DFT results

| formula | symmetry | method | mean first-shell distance at the Pt site [Å] |
|---|---|---|---|
| Nb<sub>2</sub>Pt<sub>7</sub> | C2/m | r2SCAN meta-GGA | 2.837 |
| Pt<sub>3</sub>IrGe<sub>4</sub> | C2/m | r2SCAN meta-GGA | 2.878 |
| SnPt<sub>2</sub>SeS<sub>2</sub> | C2/m | r2SCAN meta-GGA | 2.480 |
| PtSi | C2/m | r2SCAN meta-GGA | 2.787 |
| Y<sub>4</sub>Pt<sub>4</sub>Ga | C2/m | r2SCAN meta-GGA | 2.929 |